Computed values

- MeOH adsorbed on amorphous HfO2 with 6.7 OH per nm², coverage 0.84 per nm², intact: r²SCAN+rVV10 (remark: one small patch, and a learned potential made the glass) closest bonding distance of adsorbate O to surface Hf 2.29 Å, d_min(H···O) of O-H···O hydrogen bonds, adsorbate H to acceptor 1.69 Å, largest change in oxygen-hydrogen bond length on adsorption 0.041 Å, largest change in carbon-oxygen bond length on adsorption 0.009 Å, largest change in carbon-hydrogen bond length on adsorption -0.003 Å